Zr3O3N2 in Cm by r²SCAN -> position of the strongest infrared absorption band 433 cm-1, band strength A of the most intense IR absorption 4840 km/mol, total IR intensity 13551 km/mol, max. polar LO freq. 796 cm-1
RbBeF3 in P212121 by r²SCAN (remark: without LO-TO splitting) -> highest-frequency Γ mode without LO–TO splitting 944 cm-1
rubidium dichromate in C2/c by r²SCAN -> average on-site force constant of Rb 35 N/m, average on-site force constant of Cr 993 N/m, average on-site force constant of O 277 N/m
zinc rhodium oxide spinel, electron transport by r2SCAN + SOC -> Seebeck coefficient S at T = 900 K and doping concentration 1e+18 cm⁻³ -713 uV/K, Seebeck coefficient S at T = 900 K and doping concentration 1e+19 cm⁻³ -524 uV/K, Seebeck coefficient S at T = 900 K and doping concentration 1e+20 cm⁻³ -328 uV/K, Seebeck coefficient S at T = 900 K and doping concentration 1e+21 cm⁻³ -148 uV/K